First-principles data

Calculations on an AuCuSn$_{2}$(010) slab (Imm2) (film thickness 16.0 Å) with PW91 yield a WF of 4.3 eV.
With optB86b-vdW, we obtain for a B2 ScCu(110) slab (Pm-3m) (film thickness 9.2 Å) a WF of 3.7 eV.
Calculations on a 2D form of Sn$_{2}$GeTe$_{6}$ with r2SCAN meta-GGA yield a WF of 5.3 eV.
Experiment gives Ti (hcp, P63/mmc) a work function of 4.33 eV. With DFT (PBE), we obtain for an alpha-titanium(11-20) slab (P6$_{3}$/mmc) (film thickness 5.8 Å) a WF of 3.2 eV.
With r²SCAN+rVV10, we obtain for a sheet of α-AgF2 (Pbca) (2 layers) a WF of 7.1 eV.
Calculations on an In$_{3}$Sr(0001) slab (P6$_{3}$/mmc) (film thickness 10.0 Å) with PBE+D3(BJ) yield a WF of 3.1 eV.
With PW91, we obtain for a (110)-oriented slab of indium phosphide (InP) (approximately 10 Å thick) a WF of 4.7 eV.
With DFT (PBE), we obtain for a HfTa$_{2}$C$_{3}$(001) slab (Immm) (film thickness 4.8 Å) a WF of 4.3 eV.